Simulation summary

HfZrO4 (Pc), Sc on Hf's site next to a vacancy of O, polar orthorhombic phase, Hf and Zr in alternate (001) planes, charge 0, spin 1/2, on the O site with 2 Hf and 1 Zr at a mean 2.11 Å, about C1 symmetry, nucleus: O with 2 Hf at 2.09 to 2.34 Å and 2 Zr at 2.18 to 2.22 Å, 2.22 Å from the atom with the most spin | DD-PBE0 on HSE06 geometries (remark: the sign means little, as η is near 1) | electric quadrupole interaction constant eQV_zz/h of O-17: -0.98 MHz
ferroelectric orthorhombic HfO$_{2}$, (Sc$_{\mathrm{Hf}}$–V$_{\mathrm{O}}$) defect complex, charge +2, spin 1/2, on the O site with 3 Hf at a mean 2.10 Å, about C1 symmetry, nucleus: O with 3 Hf at 2.10 to 2.14 Å, 2.59 Å from the atom with the most spin | r2SCAN on HSE06 geometries (remark: the electron may be partly the host's own) | electric quadrupole interaction constant eQV_zz/h of O-17: 1.17 MHz | net spin within the atom's Voronoi cell: 0.048 electrons
monoclinic ZrO2 (P21/c), Ir on Zr's site, charge +1, spin 1, about C1 symmetry, nucleus: O with 1 Ir at 1.98 Å and 2 Zr at 2.20 to 2.22 Å, 1.98 Å from the atom with the most spin | r2SCAN on HSE06 geometries (remark: the ground state is unsure) | electric quadrupole interaction constant eQV_zz/h of O-17: -6.29 MHz | net spin within the atom's Voronoi cell: 0.117 electrons